Computed values

(101)-oriented Zr₃NbPd₂ surface (No. 123), 12.7 Å film; HSE06; average DOS within approximately ±0.2 eV of the Fermi level 0.782 states/eV per atom
CoGa2 (Cmcm), (001) surface, 12.1 Å film; r2SCAN; average DOS within approximately ±0.2 eV of the Fermi level 0.505 states/eV per atom
(110)-oriented Nb₅S₂ surface (No. 139), 4.7 Å film; r²SCAN+rVV10; average DOS within approximately ±0.2 eV of the Fermi level 1.008 states/eV per atom
Ta8Rh (I4/mmm), (110) surface, 13.6 Å film; HSEsol; average DOS within approximately ±0.2 eV of the Fermi level 0.702 states/eV per atom
BaMg, (101) film, about 12 Å thick, with La for the outermost Ba; v2-sregTM; average DOS within approximately ±0.2 eV of the Fermi level 1.171 states/eV per atom
Ti2NbPd8 (C2/m), (001) surface, 12.0 Å film; r2SCAN; average DOS within approximately ±0.2 eV of the Fermi level 0.575 states/eV per atom
(100)-oriented CaZn₃Al surface (No. 107), 10.4 Å film; r²SCAN+D3(BJ); average DOS within approximately ±0.2 eV of the Fermi level 0.457 states/eV per atom
(100)-oriented BaPd₂Ag₄ surface (No. 139), 7.0 Å film; HSE06; average DOS within approximately ±0.2 eV of the Fermi level 0.157 states/eV per atom